First-principles data

We ran r2SCAN on the Sn_Si–N_i center in elemental silicon (charge +1, Cs symmetry, local vibrational mode: the 2nd highest of 3) (remark: the structure may be metastable in r2SCAN) and found that its mode kinetic energy fraction on the defect N is 0.72, its fraction of the mode's kinetic energy on a Si atom 1.71 Å from the defect's N atom is 0.15, its fraction of the mode's kinetic energy on a Si atom 1.75 Å from the defect's N atom is 0.10, its fraction of the mode's kinetic energy on a Si atom 1.76 Å from the defect's N atom is 0.02 and its angular deviation from ⟨111⟩ of the motion of the nitrogen atom in the defect is 19 deg. We ran r2SCAN on N on O's site next to a vacancy of In in bixbyite In2O3 (Ia-3) (charge +4, C1 symmetry, local vibrational mode: the 6th highest of 6 found about its light atoms, mostly of atoms other than the defect's N) (remark: further local modes may be missing) and found that its modal KE fraction (O neighbour, 1.24 Å from defect N) is 0.34, its modal KE fraction (O neighbour, 1.30 Å from defect N) is 0.32, its modal KE fraction (O neighbour, 1.23 Å from defect N) is 0.28 and its mode kinetic energy fraction on the defect N is 0.05. We ran r2SCAN on the Si_Ga–H_i center in gallium mononitride (charge 0, Cs symmetry, local vibrational mode: the 11th highest of 11, in a phonon gap) and found that its modal KE fraction (N neighbour, 1.94 Å from defect Si) is 0.02 and its inclination to the c axis of the motion of the silicon atom in the defect is 49 deg. We ran r2SCAN on the Sb_Ge–H_i center in germanium (at the measured lattice, charge 0, C3v symmetry, local vibrational mode: the 2nd highest of 2, a bend or wag of H across its bond to Ge, 2-fold degenerate) (remark: the cell may be too small) and found that its mode kinetic energy fraction on the defect H is 0.99. We ran r2SCAN on the B_i defect in zinc-blende Si0.5Ge0.5 (an ordered alloy, charge -1, Cs symmetry, local vibrational mode: the 3rd highest of 5 found about its light atoms) (remark: the defect has a further local mode, which wasn't calculated; may depend on the cell's size and k-points) and found that its mode kinetic energy fraction on the defect B is 0.81, its fraction of the mode's kinetic energy on a Si atom 2.06 Å from the defect's B atom is 0.11, its fraction of the mode's kinetic energy on a Ge atom 2.07 Å from the defect's B atom is 0.03 and its angular deviation from ⟨111⟩ of the motion of the boron atom in the defect is 16 deg. When the Mg_Si–Va_N center in β-trisilicon tetranitride (P6_3/m) (charge -1, Cs symmetry, local vibrational mode: the highest of 2, mostly of atoms other than the defect's Mg) is calculated with r2SCAN, the fraction of the mode's kinetic energy on an N atom 1.94 Å from the defect's Mg (larger fraction of 2 such atoms) is 0.42 and the fraction of the mode's kinetic energy on an N atom 1.94 Å from the defect's Mg (smaller fraction of 2 such atoms) is 0.31. When the Va_As–H_i center in aluminium arsenide (charge -2, Cs symmetry, local vibrational mode: the 2nd highest of 4, a bend or wag of H across its bonds to Al and Al) is calculated with r2SCAN (remark: less sure, as it changed much in a smaller cell), the mode kinetic energy fraction on the defect H is 0.89 and the angular deviation from ⟨110⟩ of the motion of the hydrogen atom in the defect is 0 deg. When interstitial B in alpha-quartz SiO2 (P3221) (charge +3, C2 symmetry, local vibrational mode: the highest of 4, in a phonon gap) is calculated with r2SCAN, the fraction of the mode's kinetic energy on an O atom 1.51 Å from the defect's B (larger fraction of 2 such atoms) is 0.34, the fraction of the mode's kinetic energy on an O atom 1.51 Å from the defect's B (smaller fraction of 2 such atoms) is 0.34 and the mode kinetic energy fraction on the defect B is 0.17. When the C_B–H_i center in h-boron nitride (at the measured lattice, charge 0, C3v symmetry, local vibrational mode: the only one, mainly a stretch of C-H) is calculated with r2SCAN, the mode kinetic energy fraction on the defect H is 0.93, the mode kinetic energy fraction on the defect C is 0.07 and the inclination to the c axis of the motion of the hydrogen atom in the defect is 0 deg. When the H_i–N_i center in 4H-carborundum (4H polytype, charge 0, Cs symmetry, local vibrational mode: the 2nd highest of 8, a bend or wag of H across its bond to C) is calculated with r2SCAN, the mode kinetic energy fraction on the defect H is 0.88, the mode kinetic energy fraction on the defect N is 0.08, the fraction of the mode's kinetic energy on a C atom 1.09 Å from the defect's H atom is 0.03 and the inclination to the c axis of the motion of the hydrogen atom in the defect is 50 deg. We ran r2SCAN on the Nb_Hf–H_i center in monoclinic hafnium(IV) oxide (P2_1/c) (charge 0, C1 symmetry, local vibrational mode: the 3rd highest of 3) and found that its mode kinetic energy fraction on the defect H is 0.91. We ran r2SCAN on the C_O–Ti_Zr center in m-zirconium(IV) oxide (charge -2, at a 4-fold site of O, C1 symmetry, local vibrational mode: the only one, mainly a stretch of Ti-C) (remark: the structure may be metastable in r2SCAN) and found that its mode kinetic energy fraction on the defect C is 0.79 and its fraction of the mode's kinetic energy on a Ti atom 1.89 Å from the defect's C atom is 0.05. When the Mg_Ga–H_i center in beta-gallium sesquioxide (charge 0, at a 6-fold site of Ga, C1 symmetry, local vibrational mode: the 2nd highest of 2, a bend or wag of H across its bond to O) is calculated with r2SCAN, the mode kinetic energy fraction on the defect H is 0.95 and the modal KE fraction (O neighbour, 0.98 Å from defect H) is 0.04. We ran r2SCAN on the C_O–Ga_Al center in α-aluminum(III) oxide (R-3c) (charge -2, C1 symmetry, local vibrational mode: the 2nd highest of 2) (remark: the structure may be metastable in r2SCAN; may lie within the host's longitudinal optical band) and found that its mode kinetic energy fraction on the defect C is 0.72, its modal KE fraction (Al neighbour, 1.88 Å from defect C) is 0.02, its modal KE fraction (Al neighbour, 1.95 Å from defect C) is 0.02 and its inclination to the c axis of the motion of the carbon atom in the defect is 88 deg. We ran r2SCAN on the Si_Ga–H_i center in gallium monoarsenide (charge 0, C3v symmetry, local vibrational mode: the highest of 3, mainly a stretch of Si-H) and found that its mode kinetic energy fraction on the defect H is 0.97, its mode kinetic energy fraction on the defect Si is 0.03 and its angular deviation from ⟨111⟩ of the motion of the hydrogen atom in the defect is 0 deg. When the N_S defect in 2H-moly disulfide (2H polytype, at the measured lattice, charge 0, C3v symmetry, local vibrational mode: the 2nd highest of 3, 2-fold degenerate) is calculated with r2SCAN, the mode kinetic energy fraction on the defect N is 0.92 and the fraction of the mode's kinetic energy on a Mo atom 2.01 Å from the defect's N atom is 0.02. When the Ta_Hf–H_i center in ordered Hf0.5Zr0.5O2 (Pc) (polar orthorhombic phase, Hf and Zr in alternate (001) planes, charge -2, C1 symmetry, local vibrational mode: the highest of 3) is calculated with r2SCAN, the mode kinetic energy fraction on the defect H is 0.99. When the B_Al–H_i center in aluminium nitride (charge -1, Cs symmetry, local vibrational mode: the 4th highest of 5, in a phonon gap) is calculated with r2SCAN, the squared amplitude of the normalised mass-weighted eigenvector on a nearby Al atom (2nd largest value among 3 such atoms) is 0.03, the proportion of the vibrational mode's kinetic energy carried by an N neighbour 1.64 Å away from the B of the defect (3rd greatest share of 3 such neighbours) is 0.03 and the modal KE fraction (nearby Al, 3rd highest value of 3) is 0.02. When the Y_Hf–H_i center in zircon-type hafnium(IV) silicate (charge 0, C1 symmetry, local vibrational mode: the 4th highest of 4, a bend or wag of H across its bond to O, in a phonon gap) is calculated with r2SCAN, the mode kinetic energy fraction on the defect H is 0.57, the modal KE fraction (O neighbour, 0.99 Å from defect H) is 0.21, the mode KE fraction on one nearby Si is 0.10 and the inclination to the c axis of the motion of the hydrogen atom in the defect is 28 deg. When interstitial H next to interstitial H in wurtzite ZnO (P63mc) (charge 0, C3v symmetry, local vibrational mode: the 2nd highest of 3, mainly a rattling of the whole H2 molecule, 2-fold degenerate) is calculated with r2SCAN, the fractional contribution of one of the defect's two hydrogen atoms to the kinetic energy of the mode is 0.76 and the fraction of the mode's kinetic energy on the other of the two defect H atoms is 0.19.